DFT results

C16H16CuN2S4 (P21/c, no. 14) | r2SCAN+rVV10 shifted to the HSE06 gap | long-wavelength index of refraction: 1.90 | high-frequency dielectric constant ε∞: 3.61 | real refractive index (589 nm): 1.98 | double refraction at long wavelengths: 0.312 | 589 nm birefringence: 0.395 | photon energy at which the direct absorption coefficient reaches 1 μm⁻¹: 3.19 eV